DFT results

[r2SCAN] BaGeIrO6 (P312): magnetic moment = 0.00 μB per atom
[r2SCAN with HSE06 band edges] wurtzite BP (P6_3mc), point defect B(i), at the chemical potential limit most favorable to the defect: formation energy with Fermi level at valence band top (charge -2) = 9.88 eV
[r2SCAN] Zn3Ir2 (C2/m), 193Ir Mössbauer spectrum: quadrupole splitting (Ir) = -1.86 mm/s, field gradient Vzz (Ir) = -11.5 ×10²¹ V/m², field gradient's asymmetry (Ir) = 0.57
[r2SCAN] TaLaN3 (Cm): rms displacement at 298 K (La, a) = 0.066 Å, rms displacement at 298 K (La, b) = 0.066 Å, rms displacement at 298 K (La, c) = 0.077 Å, rms displacement at 298 K (Ta, a) = 0.060 Å, rms displacement at 298 K (Ta, b) = 0.052 Å, rms displacement at 298 K (Ta, c) = 0.063 Å
[r2SCAN] Al3Au2RhZr2Hf (Amm2): field gradient's asymmetry (Hf) = 0.56
[r2SCAN with HSE06 band edges] Hf3GeO8 (I-42m), point defect Nb(Hf), defect at 4d (0, 0.5, 0.25), synthesis conditions under which it forms most readily (remark: further charges may be stable): formation energy with Fermi level at valence band top (charge +1) = -3.32 eV, formation energy with Fermi level at valence band top (charge 0) = 0.80 eV, formation energy with Fermi level at valence band top (charge -1) = 5.43 eV
[r2SCAN with spin–orbit coupling] FeCuSe2 (P-42m): magnetic anisotropy constant = -0.022 MJ/m³, magnetic anisotropy energy = -0.012 meV per magnetic atom
[r2SCAN with spin–orbit coupling] PtRhCoNb (Pmmm): magnetic anisotropy constant = 0.47 MJ/m³, magnetic anisotropy energy = 0.17 meV per magnetic atom